First-principles data

Within PBEsol + dilute-defect thermodynamics, RhSi (P213) (Si excess of 0.2 at.%) (remark: the same calculation in r2SCAN missed its lab check on diffusion in compounds; a lower path may exist) is found to have an apparent diffusion activation energy at 300 °C, Si antisite–vacancy complex mechanism, formation plus migration of 4.04 eV and an effective activation energy for divacancy-mediated diffusion at 300 °C (formation + migration) of 3.75 eV.
Within RPBE + dilute-defect thermodynamics, TiSi (Pnma) (0.2 at.% excess Si) (remark: the same calculation in r2SCAN missed its lab check on diffusion in compounds; a lower path may exist) is found to have an apparent c-axis diffusion activation energy at 300 °C, Si antisite–vacancy complex mechanism, formation plus migration of 2.84 eV and an apparent c-axis diffusion activation energy at 300 °C, Ti antisite–vacancy complex mechanism, formation plus migration of 12.14 eV.
PdSi (Pnma) (0.2 at.% excess Si) was studied in PBEsol + dilute-defect thermodynamics (remark: the same calculation in r2SCAN missed its lab check on diffusion in compounds; a lower path may exist), where its Arrhenius activation energy of D_b for the Si antisite-vacancy pair at 300 °C, including defect formation and migration equals 1.35 eV and its total effective activation energy along b for diffusion by vacancy pairs (divacancies) at 300 °C, formation plus migration equals 2.55 eV.
Zr2Si (I4/mcm) (0.2 at.% excess Si) was studied in PBEsol + dilute-defect thermodynamics (remark: the same calculation in r2SCAN missed its lab check on diffusion in compounds; a lower path may exist), where its apparent c-axis diffusion activation energy at 300 °C, Si antisite–vacancy complex mechanism, formation plus migration equals 4.00 eV.
Within RPBE + dilute-defect thermodynamics, ScSi (Cmcm) (Si excess of 0.2 at.%) (remark: the same calculation in r2SCAN missed its lab check on diffusion in compounds; a lower path may exist) is found to have an apparent c-axis diffusion activation energy at 300 °C, Si antisite–vacancy complex mechanism, formation plus migration of 2.00 eV.